Computed values

We ran PBEsol on GaSrBaGe (space group Amm2, #38) and found that its volume per atom is 31.2 Å^3/atom.
When strontium telluride (space group P63/mmc, #194) (at 6 GPa) is calculated with PBEsol, the volume per atom is 32.2 Å^3/atom.
When InTlRb2O4 (space group P2/m, #10) is calculated with PBEsol, the volume per atom is 16.0 Å^3/atom.
We ran PBEsol on ordered Si0.5Ge0.5 (space group R-3m, #166) (-0.75% biaxial strain in the (0001) plane) and found that its volume per atom is 21.0 Å^3/atom.